Computed values

Q: What does N12 give for Hg2S2SeTeZn2 (Cm)?
A: The ΔH_mix relative to HgZnSSe (Cm) and HgZnSTe (Cm) is 6.347 meV/atom.